Computed values

antimony oxysulfide (Sb2OS2) (space group P4/nmm, No. 129) by r2SCAN+rVV10 => layer exfoliation energy 31.6 meV/Å^2, ionisation energy of a free-standing layer 4.553 eV, 2D magnetization M_2D of a freestanding layer 0 μB per nm², calculated monolayer E_g,dir − E_g 0.07 eV, calculated E_g(monolayer) − E_g(bulk) 0.09 eV
calcium amidoborane (CaB2N2H10) (space group C2, No. 5) by r2SCAN+rVV10 => layer exfoliation energy 17.4 meV/Å^2
La4Rh2Br3 (space group P-3m1, No. 164) by optB86b-vdW => layer exfoliation energy 16.2 meV/Å^2
Ge3AsTe6 (space group P21/m, No. 11) by r2SCAN+rVV10 => layer exfoliation energy 28.7 meV/Å^2, non-dispersion part of the exfoliation energy 9.44 meV/Å^2
PdSn3O8 (space group R-3m, No. 166) by r2SCAN+U+rVV10 => layer exfoliation energy 27.45 meV/Å^2
Bi3AsS6 (space group P21/m, No. 11) by r2SCAN+rVV10 => layer exfoliation energy 43.7 meV/Å^2, ionisation energy of a free-standing layer 5.559 eV, 2D magnetization M_2D of a freestanding layer 0 μB per nm², calculated monolayer E_g,dir − E_g 0.02 eV, calculated E_g(monolayer) − E_g(bulk) 0.53 eV
CrO(PO4) (space group P4/n, No. 85) by r2SCAN+U+rVV10 => layer exfoliation energy 24.69 meV/Å^2
BiGeTe3 (space group R-3, No. 148) by r2SCAN+D4 => layer exfoliation energy 14.1 meV/Å^2, non-dispersion part of the exfoliation energy 4.45 meV/Å^2
AgCrP2Se6 (space group C2, No. 5) by r2SCAN+rVV10 => layer exfoliation energy 16.9 meV/Å^2
Bi2InTe4 (space group R-3m, No. 166) by r2SCAN+rVV10 => layer exfoliation energy 20.8 meV/Å^2, non-dispersion part of the exfoliation energy 5.88 meV/Å^2
zirconium(II) chloride (ZrCl2) (space group P63/mmc, No. 194) by r2SCAN+rVV10 => layer exfoliation energy 16.3 meV/Å^2
FeRh2Te4 (space group C2/m, No. 12) by r2SCAN+rVV10 => layer exfoliation energy 26.5 meV/Å^2
AgBiO2 (space group P21/m, No. 11) by r2SCAN+D4 => layer exfoliation energy 32.32 meV/Å^2
Nb4Rh2Te13 (space group C2/m, No. 12) by r2SCAN+rVV10 => layer exfoliation energy 21.5 meV/Å^2, non-dispersion part of the exfoliation energy 4.93 meV/Å^2
HoSbTe3 (space group R-3m, No. 166) by r2SCAN+D4 => layer exfoliation energy 14.1 meV/Å^2
Ni-lizardite (1:1 nickel phyllosilicate) by r2SCAN+U+rVV10 => layer exfoliation energy 38.1 meV/Å^2